Calculated properties

Crystal & Case & Method & Remark & Result \\
\hline
clean TiN(100) surface & GaCl3 adsorbed on a full inhibitor layer of aniline (bound by aniline → C6H6N* + ½ H2; 4.5 per nm²), less one molecule per cell,, 1.78 nm² cell, gas at 10 Pa & transition-state theory on optB88-vdW//r2SCAN+rVV10 & not checked against measurements; with estimated vibrations & log10(θ) at adsorption-desorption equilibrium for the intact molecule, 250 °C, reactions ignored 0.0 \\
Ru(0001)-(1×1)-H with H in fcc sites & tricarbonyl(trimethylenemethane)ruthenium adsorbed, 1.01 nm² cell & rev-vdW-DF2//r2SCAN+rVV10 & not checked against measurements & adsorption energy of the intact molecule, negative when bound -0.41 eV \\